Task: estimate the DFT-PBE result for the (10-10) surface plane of cobalt nickel telluride CoNiTe4 [P-3m1] (6.6 Å thick film).
Answer: density of states within about 0.2 eV of the Fermi level 0.809 states/eV per atom

Task: estimate the DFT-PBE result for the hafnium titanium silicide HfTiSi2 [Pmn2_1].
Answer: density of states within about 0.2 eV of the Fermi level 0.274 states/eV per atom